First-principles data

Task: estimate the r2SCAN with hybrid band edges result for the amorphous Ti0.8Ga0.2O1.9/4H-SiC interface (remark: a learned potential made the glass).
Answer: hole injection barrier 1.935 eV

Q: What does r2SCAN meta-GGA give for Ni2B on GaN(0001)?
A: The specific interface energy γi is 2.02 J/m2.

Task: estimate the r2SCAN with HSE06 band edges result for 4H-SiC (0001) covered by ZrPt3 (remark: this method failed its lab check).
Answer: ΦBn 1.93 eV and ΦBp 1.21 eV

Task: estimate the r2SCAN+rVV10 result for rhombohedral PdCoO2 (0001)/tetragonal Mo5Si3 (110).
Answer: work of separation 5.44 J/m2, shortest interfacial contact distance 2.42 Å and ΔΦ (PdCoO2 relative to Mo5Si3) 0.05 eV